- mercury(II) bromide iodide (HgIBr) (P2₁2₁2₁, No. 19): DFT (r2SCAN) density 5.80 g/cm³, energy above competing phases 7 meV/atom, cohesive energy 1.48 eV/atom
- Ni3Pb2As2 (R-3m): DFT (r2SCAN) magnetic moment 0.00 μB per atom
- Ga₃Gd₆Pd (Cm, No. 8): DFT (r2SCAN) magnetic moment 4.82 μB per atom
- AsPtRh (Pnma, No. 62): DFT (r2SCAN) volume 15.5 Å³ per atom
- K₂O₃Pb₂ (I2₁3, No. 199): DFT (r2SCAN) density 5.95 g/cm³, energy above competing phases -55 meV/atom, cohesive energy 3.69 eV/atom; vs experiment: density 5.98 g/cm³ (cubic)
- Ba₂LaO₆Pa (Fm3̄m, No. 225): DFT (r2SCAN) electronic permittivity by r2SCAN 4.07
- Al₃SbSe₄ (P2₁/m, No. 11): r²SCAN+rVV10 volume 26.0 Å³ per atom
- Cl₆TaTl (C2/c, No. 15): rev-vdW-DF2 magnetic moment 0.00 μB per atom
- thallium indium disulfide-III: r²SCAN+rVV10 density 6.71 g/cm³, energy above competing phases -30 meV/atom, cohesive energy 3.50 eV/atom
- RbSbTe₂ (C2/c, No. 15): r²SCAN+rVV10 magnetic moment 0.00 μB per atom
- Gd2Ir2CuSi3 (Amm2): DFT (r2SCAN) formation energy -0.99 eV per atom
- AgCdSe₂Tl (Pmc2₁, No. 26): r²SCAN+rVV10 formation energy -0.42 eV per atom